Computed values

tetragonal AgZnPO4 in I-4, (001)-plane biaxial strain: -0.8% by PBEsol+U => calculated energy band gap 1.82 eV
triclinic HgC2N2S2 in P-1, lattice parameters set to MnC2N2S2 values by HSE06 hybrid DFT => calculated energy band gap 3.18 eV
1T-MoTe2 by r2SCAN+rVV10 => density of states within about 0.2 eV of the Fermi energy 0.374 states/eV per atom, average electron speed at the Fermi level 3.398 10⁵ m/s
monoclinic Sc6As2PSe3 in C2/m by r2SCAN meta-GGA (remark: without LO-TO splitting) => maximum zone-center phonon frequency (no LO-TO splitting) 310 cm^-1
tetragonal NbTiZnIn in P4mm by DFT (PBEsol) => lowest optical-branch frequency at the BZ center (negative for an imaginary mode) 104.9 cm^-1, phonon-limited in-plane resistivity ρ_ab at 300 K 12.93 μΩ·cm, phonon-limited electrical resistivity ρ_c at 300 K 58.97 μΩ·cm, total EPC strength λ 0.237, electronic mean free path at T = 300 K 8.991 nm
rhombohedral AlB4N3P2 in R3m, (0001)-plane biaxial strain: -1% by r2SCANh => calculated smallest valence-to-conduction band gap at the same k-point 2.123 eV
rhombohedral VZrSnSe6 in R3 by PBEsol+DMFT => calculated energy band gap 0.00 eV
Sc3S2 in R-3m, +2.4% uniaxial strain along [0001] by DFT-LDA => calculated energy band gap 0.00 eV
orthorhombic ZrCu2Ni2Ga in Imm2, (001)-plane biaxial strain: +0.5% by DFT (PBEsol) (remark: without LO-TO splitting) => maximum zone-center phonon frequency (no LO-TO splitting) 372 cm^-1
Y2AuAg in Amm2 by DFT (PBEsol) => ΔH_f -0.61 eV atom⁻¹
MgCrBr6 in R-3 by DFT (PBEsol) => c13 21.74 GPa, c33 61.74 GPa, c44 18.79 GPa, largest atomic spin magnetic moment 2.428 μ_B, Poisson's ratio ν_H in the Hill approximation 0.263, polycrystalline longitudinal elastic wave velocity v_l 3.471 km/s
tetragonal RbMgCsF4 in I4mm by SevenNet-l3i5 (machine-learned potential) => ΔH_f -3.12 eV atom⁻¹
orthorhombic ordered Hf0.5Ti0.5Zn2 in Pmmm by DFT (PBEsol) => ΔH_f -0.22 eV atom⁻¹
hexagonal WPtMo2S8 in P-6m2 by rVV10 => bulk elastic modulus 52 GPa
B4PAsSb2 in Amm2 by r2SCAN meta-GGA => hole conductivity effective mass (directional harmonic mean) 0.219 m_0
Zr2Ta2Au in I4/mmm by r2SCAN+D3(BJ)-ATM => calculated energy band gap 0.00 eV